Simulation summary

## Sr5Zn3 [P4/mmm]
r2SCAN meta-GGA results
ρ(300 K): 27.0 μΩ cm